Calculated properties

CaWO4 (calcium tungstate) [I4_1/a], (101) surface, 14.2 Å thick by HLE17 => calculated direct band gap 4.093 eV